DFT results

Compound & System & Method & Remark & Isotropic component of the ¹⁷⁷Hf hyperfine tensor [MHz] & Dipolar ¹⁷⁷Hf hyperfine coupling constant T (A∥ = a_iso + 2T) [MHz] \\
\hline
monoclinic HfO2 & Y_{Hf}–Lu_{Hf} pair, charge -1, spin 1/2, about C1 symmetry, nucleus: Hf with 7 O at 2.05 to 2.21 Å, 2.1 Å from the atom with the most spin & DD-PBE0 on HSE06 geometries & this charge is never the stable one; the isotropic part lacks core polarization & -20.8 & -0.78 \\